crystal & space group & theory & bulk modulus [GPa] & expt. \\
\hline
Mn$_3$O$_2$(BO$_3$) & P2/m & r2SCAN+U & 164 & - \\
MnO2 & Pbcn & r2SCAN+U & 229 & MnO2 (pyrolusite, P42/mnm): bulk modulus = 260 GPa (isothermal) \\
Sc3Te2Se & C2/m & r²SCAN & 71 & - \\
LiBaP & P$\bar{6}$m2 & r2SCAN+rVV10 & 42 & - \\
HoRuB4 & Pbam & r²SCAN & 236 & - \\
Rb$_2$Sn(PO$_4$)$_2$ & P$\bar{3}$ & r²SCAN & 47 & - \\
C2H8B2F6LiNO & #63 & r2SCAN+rVV10 & 19 & - \\
Sr2Au2Bi & Cmmm & r2SCAN+rVV10 & 50 & - \\
Ca$_2$NiP$_2$ & C2/m & r²SCAN & 75 & - \\
SrCuMn$_2$Se$_4$ & Cmcm & r²SCAN & 59 & - \\
AlV$_4$Se$_8$ & F$\bar{4}$3m & r²SCAN & 68 & - \\
YPd$_2$ZnGa$_2$ & P$\bar{3}$m1 & r²SCAN & 106 & - \\
Al$_2$Ge$_2$O$_7$ & C2/m & r²SCAN & 186 & - \\
CaMg$_4$Ag$_2$ & P4$_2$/mnm & r²SCAN & 46 & - \\
SrLaPt$_2$As$_2$ & P$\bar{3}$m1 & r²SCAN & 92 & - \\
Mn2CoAl & F-43m & r²SCAN & 106 & - \\